At the r2SCAN meta-GGA level, the neutral point defect V$_\text{P}$ (site 2 of 6) in monoclinic In$_3$GaAl$_2$P$_6$ (space group Pm) (periodic cell with 24 atoms) shows a calculated HOMO-LUMO energy gap ΔE$_{HL}$ of 0.000 eV.
At the PET-OMat-S (machine-learned potential) level, orthorhombic Mn$_2$PtPd (space group Pmmm) (remark: not the ground state) shows an E$_f$ of -0.30 eV per atom.
According to r2SCAN meta-GGA, the (11$\bar{2}$0) face of rhombohedral PtAg$_2$Cu$_4$ (space group R3m) (5.4 Å thick) has a ⟨d$_{NN}$⟩ of 2.513 angstrom, a vertical distance between the film's topmost and bottommost nuclei of 4.378 angstrom and a shortest interatomic distance of 2.406 angstrom.
According to OFR2, the neutral point defect V$_\text{Ag}$ (14-fold site) in tetragonal LaAg$_6$Al$_2$ (space group P4/mmm) (36-site supercell, all Δμ = 0 relative to the elemental phases) (remark: doubtful: it includes the strain energy of another functional's geometry) has a defect formation energy of 1.01 eV.